(1 0 3) orthorhombic Ti2CuZnGe2 surface (space group Pmn21)
functional: r²SCAN
E_surf: 1.5 J/m^2

(0 2 1) orthorhombic Ta2Os5Ga2 surface (space group Cmcm)
functional: r²SCAN
remark: perhaps lowered by a distortion
E_surf: 2.7 J/m^2

(0 1 -1) triclinic Cu6Ga6Te5Se7 surface (space group P1)
functional: r2SCAN+rVV10
E_surf: 0.6 J/m^2

(1 1 2) tetragonal Sc3Rh2Au2 surface (space group I4/mmm)
functional: r²SCAN
E_surf: 1.4 J/m^2

(0 1 0) orthorhombic La2NiP surface (space group Cmcm), spin-unpolarized
functional: LDA
E_surf: 0.7 J/m^2

(2 1 0) cubic ZnS2 surface (space group Pa-3)
functional: r²SCAN
E_surf: 0.4 J/m^2

(1 1 2) orthorhombic RhPdP surface (space group Pnma)
functional: r²SCAN
E_surf: 1.5 J/m^2

Hf5Pb2B8 (space group C2/m), (001) surface
functional: r²SCAN
E_surf: 0.1 J/m^2

(2 0 1) orthorhombic TbNi2P surface (space group Pnma), spin-unpolarized
functional: r²SCAN
E_surf: 1.3 J/m^2

Pd2Pt5Bi (space group I4/mmm), (301) surface
functional: r2SCAN+rVV10
E_surf: 1.7 J/m^2

(0 0 1) monoclinic Rb2GdScO4 surface (space group P2/m)
functional: r2SCAN+rVV10
E_surf: 0.8 J/m^2

(1 5 1) monoclinic NaSr3Hf2Ta3N10 surface (space group C2)
functional: r²SCAN
E_surf: 0.8 J/m^2